Task: estimate the HSE06 result for SnTi2Ca2SiO10 (C2, no. 5) (+0.75% biaxial strain in the (010) plane).
Answer: lowest zone-centre optic mode frequency (negative when imaginary) -199.3 cm^-1

Q: What does PET-OMAD-S (machine-learned potential) give for Ga3PBi2 (P3m1)?
A: The lowest zone-centre optic mode frequency (negative when imaginary) is 26.20 cm^-1.

Q: What does rVV10 give for V2WS2Se4 (Cm, no. 8)?
A: The lowest zone-centre optic mode frequency (negative when imaginary) is 80.74 cm^-1.

Q: What does r²SCAN give for Cu4ZrLi (F-43m, no. 216)?
A: The lowest zone-centre optic mode frequency (negative when imaginary) is 116.8 cm^-1.